Computed values

DFT-r2SCAN run on RuPd3Al4 in Im-3m finished: magnetic moment = 0.00 μB per atom
r²SCAN, quasi-harmonic to first order run on CoNiBeSi in F-43m finished: mean linear thermal expansion at 300 K by r2SCAN = 9.4 10⁻⁶/K, mean linear thermal expansion from 300 to 1000 K by r2SCAN = 10.8 10⁻⁶/K, mean Grüneisen parameter at 300 K by r2SCAN = 1.68, thermal pressure coefficient at 300 K by r2SCAN = 5.96 MPa/K